First-principles data

Crystal & Space group & Theory & Remark & Result \\
\hline
Cd2Si2P3Bi & C2 & r²SCAN & - & harmonic average of the effective mass of holes over crystal directions 0.174 m_e \\
Mg$_{4}$SnGeO$_{8}$ & F$\bar{4}$3m & r²SCAN & doubtful & harmonic average of the effective mass of holes over crystal directions 0.912 m_e \\
Sr$_{4}$CdS$_{5}$ & I4/mmm & WC & - & harmonic average of the effective mass of holes over crystal directions 0.636 m_e \\
KFeI$_{4}$ & P$\bar{4}$ & PBEsol & - & harmonic average of the effective mass of holes over crystal directions 1.560 m_e; maximum zone-centre phonon frequency ω$_{max}$ of the modelled cell 244.2 cm^-1; maximum local spin moment 3.516 μB \\